DFT results

DFT-HSE06 predicts that a potassium substitutional on strontium in SrSiO3 in Pm-3m, No. 221 (1 in 8) has a calculated widest gap near the Fermi level of 4.618 eV and a calculated gap between filled and empty levels of 0.000 eV.
AM05+U+SOC gives Cs2UI2Br4 in I4/mmm (remark: doubtful) a mean electron effective mass of 6.70 m_e.
DFT-PBEsol predicts that CaMgCu in Pbcm has a density of states within about 0.4 eV of the Fermi level of 0.515 states/eV per atom.
DFT-r2SCAN predicts that an aluminum substitutional on gallium in Ga2Cu3Y in P6/mmm, No. 191 (1 in 12) has a substitution energy of -0.1 eV.
DFT-PBEsol predicts that a (10-10)-oriented film of Pd2LaMgGe2 (about 8 Å thick (on the ordered crystal's own axes)) has a work function of 4.6 eV.
DFT-r2SCAN gives a neutral native sodium interstitial in HgNaCsS2 in C2/m, No. 12 (30-atom cell, from the pure elements) a formation energy of 0.8 eV.
DFT-r2SCAN predicts that In substituting for Ta in M'-YTaO4 in P2/c (1 in 4) (remark: doubtful) has a largest spin moment on one atom of 0.693 μB.
DFT-HSE06 predicts that an antimony substitutional on aluminum in AlCu2Ti in Fm-3m, No. 225 (1 in 8) has a density of states within about 0.4 eV of the Fermi level of 0.344 states/eV per atom.
DFT-PBEsol predicts that a (001)-oriented surface of Ag2Au8Cr in P-1, No. 2 (15.1 Å film) (remark: not the ground state) has a work function of 4.9 eV.
DFT-PBEsol gives TeSe3O in P1, No. 1 a lattice constant a of 7.663 Å, a lattice constant b of 9.959 Å and a lattice constant c of 9.995 Å.
r2SCAN+rVV10 predicts that a (10-10)-oriented surface of Sn5NiY3 in P-62m, No. 189 (6.6 Å film) has a work function of 3.2 eV.
HISS gives a (100)-oriented surface of Cd4SSe2Te in I-42m, No. 121 (15.3 Å film) (remark: doubtful: it includes the strain energy of another functional's geometry) a surface energy of 0.8 J/m2.
PET-MAD-S 1.6 (machine-learned potential) predicts that a neutral Pd-on-Cu antisite (site 2 of 2) in Cu2PdSn in Pmn21 (32-atom cell, from the pure elements) has a formation energy of -0.7 eV.
PET-OMat-S (machine-learned potential) predicts that AgNi4Nb in F-43m, No. 216 has a volume of 13 Å³/atom.
DFT-PBEsol predicts that a neutral vacant astatine site (site 2 of 3) in NaK4At5 in R-3m, No. 166 (30-atom cell) (remark: doubtful: the moment doesn't fit the electron count, so bands are partly filled on this k-mesh) has a net spin moment of the cell of 0.778 μB and a largest spin moment on one atom of 0.021 μB.
DFT-PBEsol gives a (100)-oriented surface of ZnRh3Hf4 in I4/mmm, No. 139 (4.6 Å film) a surface energy of 1.7 J/m2.
DFT-r2SCAN predicts that Zr2N in I41/amd, No. 141 has a calculated band gap of 0.0 eV.
DFT-r2SCAN gives SnAgNaBeSe4 in I-4, No. 82 a volume of 25 Å³/atom.
DFT-HSE06 predicts that GaAlPAs in I-4m2, No. 119 has a density of states within about 0.4 eV of the Fermi level of 0.338 states/eV per atom.
AM05 predicts that a germanium substitutional on molybdenum (site 1 of 2) in MoN in P63/mmc, No. 194 (1 in 16) has a density of states within about 0.4 eV of the Fermi level of 0.412 states/eV per atom.
GAM predicts that a (100)-oriented surface of Al5Ni3Ru2 in Cmmm, No. 65 (8.1 Å film) (remark: doubtful: it includes the strain energy of another functional's geometry) has a surface energy of 2.5 J/m2.
vdW-DF2 gives a neutral Y vacancy in a sheet of YHBrI (36-atom cell, from the pure elements) (remark: doubtful: it includes the strain energy of another functional's geometry) a formation energy of 9.6 eV.
DFT-PBEsol gives an indium substitutional on chromium in Cu3Au-type Pt3Cr (1 in 8) a substitution energy of -0.3 eV.
DFT-HSE06 gives Sc4YMg in P4/mmm, No. 123 (remark: doubtful: it includes the strain energy of another functional's geometry) a formation energy of 0.0 eV/atom.
TM gives the (110) surface of GaAlNAs in P2221 (10.7 Å film) (remark: doubtful: it includes the strain energy of another functional's geometry) a surface energy of 0.5 J/m2.
DFT-HSE06 predicts that a copper substitutional on iron in β-FeLiPO4 (1 in 4) has a substitution energy of 2.2 eV.
DFT-r2SCAN predicts that a neutral vacant arsenic site (next to 3 Cu) in CuAgSr2As2 in P-6m2, No. 187 (24-atom cell, from the pure elements) has a formation energy of 4.0 eV.
PET-OMAD-S (machine-learned potential) gives the (10-10) surface of Hf6Sn2Ge in P-62m (19.6 Å film) a surface energy of 1.7 J/m2.
MACE-MPA-0 (machine-learned potential) predicts that a neutral yttrium antisite on the bismuth site in BiYO2F2 in P-4m2, No. 115 (24-atom cell, from the pure elements) has a formation energy of -6.0 eV.
SCAN+rVV10 predicts that a (100)-oriented surface of Ag2RbCl3 in Immm, No. 71 (8.5 Å film) (remark: doubtful: it includes the strain energy of another functional's geometry) has a surface energy of 0.4 J/m2.
DFT-r2SCAN gives a neutral vacant copper site in TiCu2Li2S4 in I-42m, No. 121 (36-atom cell, from the pure elements) a formation energy of 1.3 eV.
DFT-HSE06 gives the (11-20) surface of CdSnS2 in P63mc (9.9 Å film) a calculated band gap of 2.2 eV.